First-principles data

Gd$_3$ZnO in Pm$\bar{3}$m, cubic | DFT (r2SCAN) | calculated band gap 0.00 eV